DFT results

Calculations on a neutral oxygen vacancy defect (next to 1 Mg and 2 Ti) in Ti2Mg2SrO7 [Imm2] (24-atom cell, μi = μi(pure element)) with HSE06 (remark: doubtful: it includes the strain energy of another functional's geometry) yield a formation energy of 6.01 eV.
Calculations on rocksalt quicklime [Fm-3m] with LDA yield a longitudinal speed of sound in a polycrystal of 8.339 km/s, a transverse speed of sound in a polycrystal of 4.981 km/s and an elastic Debye temperature of 697.1 K. Measurements on it find a longitudinal speed of sound of 7.945 km/s (lime, polycrystal, 298 K, 98% dense, ultrasonic interferometry), a transverse speed of sound of 4.739 km/s (rock salt, 273 K, Hill average of single-crystal constants, ultrasonic pulse) and a Debye temperature of 674.9 K (rock salt, single crystal, 298 K, from elastic constants, Hill average from single-crystal constants).
With TASK, we obtain for the (11-20) face of RhKSe2 [R-3m] (d_slab = 9.6 Å) an electron affinity of 2.85 eV.
Calculations on the (010) surface of K2HgCl4 [C2/m] (4.2 Å film) with PBEsol yield an ionization potential of 6.99 eV.
Calculations on As substituting for S in Ba3Cr2S6 [R-3c] (1 in 24) with r²SCAN+rVV10 (remark: not the ground state) yield a net spin moment of the cell of 23 μB and a largest spin moment on one atom of 2.974 μB.
With HSE06, we obtain for the (110) face of Ti6C3N2 [C2/m] (d_slab = 4.3 Å) (remark: doubtful: it includes the strain energy of another functional's geometry) a surface energy of 3.02 J/m².
With PBEsol, we obtain for arsenic at the germanium position (site 1 of 3) in Rh5Ge7 [I4mm] (1-in-21 replacement) a substitution energy of -0.14 eV.
With r2SCAN, we obtain for a neutral iron vacancy defect (site 4 of 4) in Co3Fe13 [P4/mmm] (Co-rich limit, 32-atom supercell) a formation energy of 2.34 eV.
With PBEsol, we obtain for bismuth at the manganese position in HfMnMgSe4 [Imma] (1-in-4 replacement) (remark: doubtful: the moment doesn't fit the electron count, so bands are partly filled on this k-mesh) a density of states within about 0.4 eV of the Fermi level of 0.213 states/eV per atom, a spin polarisation near the Fermi level of -8.20 %, a net spin moment of the cell of 4.955 μB and a largest spin moment on one atom of 4.276 μB.
Calculations on the (110) surface of Y5PtZn4 [P4/mmm] (10.0 Å film) with HSE06 yield a density of states within about 0.2 eV of the Fermi level of 0.729 states/eV per atom.
With r2SCAN, we obtain for the (11-20) face of hafnium disilicide (HfSi2) [P6_222] (d_slab = 10.6 Å) a work function of 3.44 eV. In the lab, HfSi2 (Cmcm) shows a work function of 4.51 eV (298 K).
With r2SCAN, we obtain for a neutral tellurium vacancy defect (site 3 of 3) in SnPb6Se4Te3 [Cm] (42-atom cell, μi = μi(pure element)) a formation energy of 2.20 eV.
With r²SCAN+D3(BJ), we obtain for tin at the arsenic position in arsenic(III) oxide (As2O3) [C2] (1-in-12 replacement) a substitution energy of 0.73 eV.
With EAM (force field), we obtain for Ag4Pd5Pt [P4/mmm] a lowest optical phonon at the zone centre (negative if imaginary) of 33.25 cm⁻¹.
With SCAN, we obtain for NaCu4Se4 [P-3m1] a density of states within about 0.4 eV of the Fermi level of 0.281 states/eV per atom.
With BEEF-vdW, we obtain for Sn3Zr5P [P6_3/mcm] a density of states within about 0.4 eV of the Fermi level of 0.536 states/eV per atom.